DFT results

* CaRhSb2 in R3m, (11-20) surface, 4.3 Å film: mBEEF DOS near EF (about ±0.2 eV) 0.822 states/eV per atom
* strontium oxide, slab cut parallel to the (10-11) plane, about 15 Å thick, with sulfur in place of the outermost oxygen: LDA ionization energy 6.42 eV